Calculated properties

Ga8CoGd2 [P4/mmm] was studied in r2SCAN, where its logarithmic derivative of the magnetic moment with respect to volume equals 0.03 and its bulk modulus equals 84.2 GPa.

Within r2SCAN, LaYAgZn [P4mm] is found to have a logarithmic derivative of the magnetic moment with respect to volume of 1.74 and a bulk modulus of 59.3 GPa.

Within r2SCAN, GaMn7N2 [P4/mmm] is found to have a logarithmic derivative of the magnetic moment with respect to volume of 0.72 and a bulk modulus of 121 GPa.

MnCo4Se8 [F-43m] was studied in r2SCAN, where its logarithmic derivative of the magnetic moment with respect to volume equals 0.78 and its bulk modulus equals 67.4 GPa.

Within r2SCAN, Sc2HfTiAs4 [P2/m] is found to have a logarithmic derivative of the magnetic moment with respect to volume of 4.81 and a bulk modulus of 101 GPa.

Within r2SCAN, Ga3RhY4 [Pmm2] is found to have a logarithmic derivative of the magnetic moment with respect to volume of -1.91 and a bulk modulus of 75.1 GPa.

SnNi9Mn2 [P4/mmm] was studied in r2SCAN, where its logarithmic derivative of the magnetic moment with respect to volume equals 0.72 and its bulk modulus equals 184 GPa.

LaSrGe2 [Pmc21] was studied in r2SCAN, where its logarithmic derivative of the magnetic moment with respect to volume equals 2.46 and its bulk modulus equals 52.3 GPa.

Y4Si2C [C2/m] was studied in r2SCAN, where its logarithmic derivative of the magnetic moment with respect to volume equals -0.31 and its bulk modulus equals 75.6 GPa.

Co12Ta2P7 [P-6] was studied in r2SCAN, where its logarithmic derivative of the magnetic moment with respect to volume equals 0.67 and its bulk modulus equals 247 GPa.

LaY3Mg [C2/m] was studied in r2SCAN, where its logarithmic derivative of the magnetic moment with respect to volume equals 0.98 and its bulk modulus equals 36.4 GPa.

A-site-ordered perovskite Fe4Cu3NdO12 was studied in r2SCAN+U (remark: 4f moments left out), where its logarithmic derivative of the magnetic moment with respect to volume equals 0.13 and its bulk modulus equals 209 GPa.

ordered Ba0.5Sr1.5Ir [C2/m] was studied in r2SCAN+rVV10, where its logarithmic derivative of the magnetic moment with respect to volume equals -0.88 and its bulk modulus equals 21.1 GPa.

Within r2SCAN+rVV10, LaYbSe3 [Cmcm] is found to have a logarithmic derivative of the magnetic moment with respect to volume of -0.45 and a bulk modulus of 62.7 GPa.

Within r2SCAN, Al4Co5Ti [P4/mmm] is found to have a logarithmic derivative of the magnetic moment with respect to volume of 2.67 and a bulk modulus of 176 GPa.

Pt3PdTi2 [Cmmm] was studied in r2SCAN, where its logarithmic derivative of the magnetic moment with respect to volume equals 0.57 and its bulk modulus equals 223 GPa.